First-principles data

* MgCd2ZnS4 (space group R3m): GAM (remark: doubtful: it includes the strain energy of another functional's geometry) formation energy -0.7 eV/atom
* A15 V3Co, substitutional Pb impurity at the vanadium site (Pb_V), 1 in every 24 substituted: PBEsol density of states within about 0.4 eV of the Fermi level 1.037 states/eV per atom